First-principles data

ordered Sn₀.₅Si₀.₅O₂ (P2₁, #4)
functional: RPBE
hole effective mass (harmonic mean over directions): 4.667 mₑ

In3AlN4 (Pm), -1.5% biaxial strain in the (001) plane
functional: PBEsol+D3(BJ)
electron effective mass m*: 0.09 mₑ

ferroelectric LiNbO3 (R3c)
functional: DFT-PBEsol
remark: doubtful: it includes the strain energy of another functional's geometry
energy relative to the R3̄c phase: -25.77 meV atom⁻¹

Hf₂ScKSe₆ (Amm2, #38)
functional: PET-OMat-S (machine-learned potential)
formation enthalpy: -1.18 eV atom⁻¹

ordered Mg₀.₅Cd₀.₅Se (R3m, #160)
functional: DFT (LDA)
theoretical bandgap: 1.22 eV

Al₃Ag (C2/m, #12), (001) biaxial strain, ε = -1.6%
functional: DFT-PBEsol
remark: doubtful: the k-mesh, or the interpolation on it, may be too coarse
DOS within ~0.2 eV of E_F: 0.324 states/eV per atom

GaAl3As4 (Amm2), +2.4% biaxial strain in the (100) plane
functional: PET-MAD-S 1.6 (machine-learned potential)
remark: without LO-TO splitting
ω_max(Γ): 368 cm^-1

ordered MgTe₀.₅Se₀.₅ (P6̄m2, #187)
functional: DFT-PBE
remark: doubtful
hole effective mass (harmonic mean over directions): 0.327 mₑ

CoNi4Cu5 (P-6m2)
functional: AM05
magnetization M: 0.17 μB per atom

rutile SnO₂, -2% uniaxial strain parallel to [100]
functional: PBE+D3
theoretical minimum vertical band gap: 0.983 eV
experimental value: unstrained SnO2 (tetragonal, P42/mnm): band gap 3.6 eV

ordered Sc₀.₅In₀.₅N (P6̄m2, #187)
functional: DFT-PBEsol
length of lattice vector a: 3.723 Å
unit-cell edge length c: 4.646 Å
mass density: 5.592 g/cc
average nearest-neighbor distance ⟨d_NN⟩: 2.149 Å
shortest In nearest-neighbour distance: 2.149 Å
largest In–ligand distance in the first coordination shell: 2.323 Å

sylvite (KCl)
functional: DFT-PBE
static dielectric constant κ: 5.6
experimental value: static permittivity 4.85 (NaCl type, infrared reflectivity oscillator fit)

rutile WO2 (P42/mnm)
functional: DFT (LDA)
remark: doubtful: it includes the strain energy of another functional's geometry
formation enthalpy: -2.29 eV atom⁻¹
experimental value: WO2 (monoclinic, P21/c): formation enthalpy -589.5 kJ/mol (298 K)

Co₆MoNb (P6̄m2, #187), -2.25% [0001] uniaxial strain, lateral dimensions fixed
functional: LDA (VWN)
remark: doubtful
magnetization M: 0.00 μB per atom

ordered In₀.₅Ga₀.₅N (Cm, #8), +1.6% uniaxial strain parallel to [100]
functional: DFT-PBE
remark: doubtful: the gap is so narrow that the bands may be inverted
electron effective mass m*: 0.05 mₑ

TiS (P6₃/mmc, #194)
functional: DFT-PBEsol
DOS within ~0.2 eV of E_F: 0.566 states/eV per atom

Zr₂GeSiO₈ (Cmmm, #65)
functional: DFT-r2SCAN
theoretical minimum vertical band gap: 1.779 eV

ilmenite-type ZnSiO₃
functional: PBE0@PBE
theoretical minimum vertical band gap: 6.853 eV

Zn₄Cd₃MgO₈ (P3m1, #156), (0001) biaxial strain, ε = -1%
functional: DFT-PBEsol
hole effective mass (harmonic mean over directions): 0.255 mₑ
energy relative to the unstrained structure: 1.414 meV atom⁻¹
mean in-plane stress (negative in compression): -1.548 GPa

ordered InSe₀.₅S₀.₅ (P6̄m2, #187)
functional: PET-MAD-S 1.6+D3(BJ) (machine-learned potential)
formation enthalpy: -0.71 eV atom⁻¹

Nb₂LiKO₆ (R32, #155), under 4 GPa
functional: SevenNet-0 (machine-learned potential)
average volume per atom: 12.2 A^3/atom

YbCa (Pmmn, #59)
functional: DFT-PBEsol
remark: doubtful
formation enthalpy: 0.01 eV atom⁻¹

ordered Na₀.₂₅Li₁.₇₅O (Cm, #8), (010) biaxial strain, ε = -0.5%
functional: HSE06@PBE
theoretical minimum vertical band gap: 6.097 eV

Zn₂PH (P6̄m2, #187)
functional: r2SCAN+D3(BJ)
formation enthalpy: 0.09 eV atom⁻¹